First-principles data

When a surface Ru atom (bonded to 6 Al and 4 Ru, and to 2 Cl and Mo of the adsorbate; 0.4 Å above the adsorbate-free surface's top heavy atom) beside intact adsorbed MoOCl4 on pristine RuAl(110) (surface coverage 1.00 nm⁻²) is calculated with r2SCAN ΔSCF on r2SCAN+rVV10 geometries (remark: its lab check passed, but had no case like this; at best metastable, as a reacted form is lower), the binding energy offset of the ruthenium 3d5/2 photoemission peak from the substrate's own peak is 0.55 eV, the Ru 3d5/2 initial-state shift vs. the substrate line is 0.75 eV and the final-state (screening) contribution to the Ru 3d5/2 binding energy shift from the substrate line is -0.20 eV.